Calculated properties

formula & symmetry & case & theory & remark & result \\
\hline
the gas-phase dissociation tfac⁺ (rearranged) → CH3C(O)CHCCF3⁺ (as loosely held pieces) + O & - & parent molecule: the neutral radical of the trifluoroacetylacetonato ligand & ωB97M-V//ωB97X-D3(BJ) & not checked against measurements & D(0 K) 4.18 eV \\
B at the Σ3 (112)[1$\bar{1}$0] symmetric tilt grain boundary of bcc Mo & - & one impurity atom per 0.73 nm² & r2SCAN & not checked against measurements & E$_{seg}$^FS of an interstitial solute from bulk Mo, solute kept at its as-cleaved position (negative = bound) -1.81 eV \\
wurtzite ZnO & P63mc & vacancy of O next to interstitial H, net spin 0 μB at charge +3 and 1 μB at charge +2, in a metastable form at charge +3 & DD-r²SCAN & one charge is never the lowest (negative U); the pair isn't bound at some charges; one vibration describes it poorly; such barriers missed their lab check, and real ones can be far lower & classical activation energy for hole capture at charge +2, from the CC diagram 0.06 eV \\
SiO2 & P3121 & α-quartz structure, in biaxial tension in (10-10), equal strains in the plane, free along its normal & r2SCAN & - & mean in-plane Cauchy stress at a biaxial strain of 6.2% 7.70 GPa; mean in-plane Cauchy stress at a biaxial strain of 6.5% 8.21 GPa; mean in-plane Cauchy stress at a biaxial strain of 7% 9.32 GPa; mean in-plane Cauchy stress at a biaxial strain of 8% 11.4 GPa; mean in-plane Cauchy stress at a biaxial strain of 10% 15.5 GPa; mean in-plane Cauchy stress at a biaxial strain of 12% 19.4 GPa \\